WS1.487O0.513 (R3m), random alloy; r2SCAN+rVV10; mixing energy 47.0 meV atom⁻¹; enthalpic interaction parameter 0.370 eV per shared site; density 7.75 g/cm³; excess volume relative to Vegard's law 5.9 %
Ga4SbAs3 (P-43m), (100) surface, ending in half a plane of As over 2 Ga, from the bulk band edges; r2SCAN+rVV10; EA 4.59 eV
SrB4S7(110) slab (Pmn2_1), B termination above S; r2SCAN; Δz of surface B (positive away from the slab center) -0.44 Å
MgIr2O6 (P4_2/mnm); r2SCAN; dNN(Ir–O) 1.92 Å; dNN(Mg–O) 2.00 Å
HgCd2S3 (Cmc2_1), neodymium-for-mercury substitution; HSE06 (remark: 4f levels left out); (0/+) thermodynamic transition level above the valence band edge 1.60 eV; (0/+) thermodynamic transition level below the conduction band edge 0.01 eV
Cu3VTe3S (R3m), (10-11) surface, ending in half a plane of Cu over Te and, on the other side, ending in half a plane of Cu over 2 Te; r2SCAN; mean surface energy γ 0.45 J/m²; depth of empty surface states below the conduction band minimum 0.23 eV; mean direction-averaged surface stress (tensile positive) 0.2 N/m
La3SbO3 (C2/m), native oxygen interstitial; HSE06 (remark: further charges may be stable); (-/0) thermodynamic transition level above the valence band edge 0.00 eV; (-/0) thermodynamic transition level below the conduction band edge 1.30 eV; (2-/-) thermodynamic transition level above the valence band edge 0.03 eV; (2-/-) thermodynamic transition level below the conduction band edge 1.27 eV
cubic Sc2O3 (Ia-3), Mg on Sc's site next to a vacancy of Sc; PBE0 (remark: Mg_Sc–v_Sc(+2) can rearrange into a lower defect; the host may rearrange around Mg_Sc–v_Sc(+2); Mg_Sc–v_Sc(+1) can rearrange into a lower defect; the host may rearrange around Mg_Sc–v_Sc(+1)); (+/2+) thermodynamic transition level above the valence band edge 0.75 eV
cubic perovskite calcium titanate(210) slab, CaO termination above TiO2, from the bulk band edges; HSE06; VBM depth below vacuum 5.58 eV
monoclinic hafnium oxide (P2_1/c), lanthanum-for-hafnium substitution adjacent to a lutetium-for-hafnium substitution; HSE06 (remark: the host may rearrange around La_Hf–Lu_Hf(+2); the host may rearrange around La_Hf–Lu_Hf(+1)); (+/2+) thermodynamic transition level above the valence band edge 0.21 eV; (+/2+) thermodynamic transition level below the conduction band edge 5.48 eV
La2MgCo(001) slab (C2/m), La termination above Mg; r2SCAN; E_vac − EF 2.86 eV
zinc oxysulfate (P2_1/m), interstitial copper, defect formation energy minimized over growth conditions; r2SCAN with HSE06 band edges; E_f(q = +2, EF = E_VBM) -3.38 eV; E_f(q = +1, EF = E_VBM) -1.37 eV; E_f(q = 0, EF = E_VBM) 3.31 eV; E_f(q = -1, EF = E_VBM) 7.14 eV
Sr2Bi2O5 (P2_1/m), cerium-for-bismuth substitution, 2e site (0.62, 0.25, 0.04); r2SCAN with HSE06 band edges (remark: further charges may be stable); N_unpaired (q = +1) 0.00; N_unpaired (q = 0) 1
SrZnBi2 (I4/mmm), (103) surface, ending in Bi over Zn; r2SCAN+rVV10; E_vac − EF 3.54 eV
Ag2Ga2TeSe3 (C2), tellurium vacancy, defect formation energy minimized over growth conditions; r2SCAN+rVV10 with HSE06 band edges; formation energy (EF = Eg/2) 2.17 eV
TaI2Cl3 (P-1); r2SCAN+rVV10; dNN(Ta–Cl) 2.28 Å; dNN(Ta–I) 2.64 Å
MgHg2CdSe4(110) slab (I-42m), Hg2Se2 termination above MgCdSe2 and, on the other side, MgCdSe2 termination above Hg2Se2; r2SCAN+rVV10; mean surface energy γ 0.42 J/m²; mean direction-averaged surface stress (tensile positive) 0.3 N/m
nickel orthosilicate (Pnma), migration of the nickel interstitial, ion charge: 2, path: the easiest; HSE06 on a learned potential's paths; diffusion barrier 0.87 eV
YMgInS4 (Imma), aluminum-for-magnesium substitution, defect formation energy minimized over growth conditions; r2SCAN with HSE06 band edges (remark: further charges may be stable); formation energy (EF = Eg/2) -0.50 eV
Ca2AuGa7(100) slab (P4mm), CaGa4 termination above CaAuGa3; r2SCAN; E_vac − EF 3.92 eV
CaTi0.25V0.75O3 (Pnma), chemically disordered alloy; r2SCAN+U; mixing energy 1.3 meV atom⁻¹; enthalpic interaction parameter 0.034 eV per shared site; net spin moment ms 0.00 μ_B/atom; density 4.22 g/cm³; excess volume relative to Vegard's law 0.1 %
zinc azide(011) slab (P2_1/c), N (out of 3 N) termination above N, N, 2 N (out of 3 N) and N; r2SCAN+rVV10; Δz of surface N (positive away from the slab center) -0.77 Å
Mg3WO6(11-20) slab (R-3), a half layer of Mg termination above O, from the bulk band edges; r2SCAN; VBM depth below vacuum 5.72 eV
YP3O9 (P21/m), (001) surface, ending in YO over O and 2 O; r2SCAN; Δz of surface O (positive away from the slab center) -0.08 Å; Δz of surface Y (positive away from the slab center) -0.32 Å